First-principles data

PBEsol gives the orthorhombic SnNiLaSi(0 0 1) surface (Cmcm) (8.6 Å slab) a surface energy of 1.15 J/m^2.
r2SCAN+rVV10 gives the tetragonal GaNi7P2(1 0 0) surface (I4/mmm) (5.4 Å slab) a surface energy of 2.15 J/m^2.
SevenNet-0 (machine-learned potential) gives the monoclinic SnBi2FeO6(0 1 0) surface (P2_1/c) (12.0 Å slab) a surface energy of 0.59 J/m^2.
r2SCAN predicts that the tetragonal RhLaNP(1 0 0) surface (P4/nmm) (5.8 Å slab) has a surface energy of 1.48 J/m^2.